DFT results

When [Zr(H2PO4)(OH)(H2O)6]²⁺ in aqueous solution (dodecahedral, singlet, ligand bound by 1 phosphoryl O, protonated at phosphoryl O ×2; ligand, in any protonation state: phosphate) is calculated with ωB97M-V/SMD//B3LYP-D4 with no outer waters, the intrinsic atomic orbital charge on Zr is 1.79 e, the intrinsic atomic orbital charge on the H2PO4 ligand is -0.60 e, the mean intrinsic atomic orbital charge per water ligand is 0.20 e, the intrinsic atomic orbital charge on the hydroxide ligand is -0.40 e and the intrinsic atomic orbital charge on the most positive H is 0.446 e. When aqueous-phase [ZrCl(OH)4(H2O)]− (dist. oct., spin mult. 1) is calculated with ωB97M-V/SMD//B3LYP-D4 with no outer waters, the intrinsic atomic orbital charge on Zr is 1.61 e, the intrinsic atomic orbital charge on the Cl ligand is -0.68 e, the mean intrinsic atomic orbital charge per hydroxide ligand is -0.52 e, the intrinsic atomic orbital charge on the water ligand is 0.14 e and the intrinsic atomic orbital charge on the most positive H is 0.430 e. We ran ωB97M-V/SMD//B3LYP-D4 with no outer waters on aqueous-phase [Zr(O2)(OH)3(H2O)]− (roughly trigonal prismatic, singlet, ligand bound by 2 O; ligand, in any protonation state: peroxide) and found that its intrinsic atomic orbital charge on Zr is 1.69 e, its intrinsic atomic orbital charge on the O2 ligand is -1.17 e, its mean intrinsic atomic orbital charge per hydroxide ligand is -0.55 e, its intrinsic atomic orbital charge on the water ligand is 0.14 e and its intrinsic atomic orbital charge on the most positive H is 0.429 e.